Simulation summary

InHCl$_4$ (space group C2/c, #15) was studied in r2SCAN+rVV10 shifted to the HSE06 gap, where its RI at 589 nm (along b) equals 1.69, its principal index of refraction at λ = 589 nm with vibration direction 33° from c equals 1.70 and its refractive index for 589 nm light polarised at an angle of 37° to the a-axis equals 1.83. TiSc$_2$S$_4$ (space group C2/m, #12) was studied in DFT-r2SCAN, where its Ti–S nearest-neighbor distance equals 2.51 Å and its Sc–S nearest-neighbor distance equals 2.53 Å. Within r2SCAN+rVV10, urea (CH4ON2) (space group P-421m) is found to have an effective hole mass parallel to the ab plane of 4.9 m0 and an effective hole mass along the crystallographic c axis of 5.2 m0. Pr3Ag4Sn4 (space group Immm) was studied in DFT-r2SCAN, where its resistivity × MFP, worst axis equals 67.2 ×10⁻¹⁶ Ω m². Cu$_2$CeLaGe$_2$ (space group P$\bar{3}$m1, #164) was studied in DFT-r2SCAN, where its density of states at the Fermi level equals 0.23 per eV per atom. Within r2SCAN+rVV10, UScBa$_3$S$_6$ (space group R$\bar{3}$c, #167) is found to have an energy separation between the spin-up and spin-down valence band maxima of 2.12 eV and an absolute difference between majority- and minority-spin CBM energies of 0.37 eV. Cu$_4$LaSi$_2$ (space group Cmmm, #65) was studied in DFT-r2SCAN, where its unscreened plasma energy of the conduction electrons equals 5.73 eV, its lowest principal unscreened plasma frequency equals 5.22 eV, its lowest volume plasmon energy E$_p$ equals 14.66 eV, its solar absorptance α$_s$ (opaque) equals 40 %, its T$_{vis}$ of a 10 nm film equals 30 % and its spectral extent of optical hyperbolicity equals 0.00 eV. Rh$_9$CoMn$_2$ (space group P4/mmm, #123) was studied in DFT-r2SCAN, where its density of states at the Fermi level equals 0.98 per eV per atom.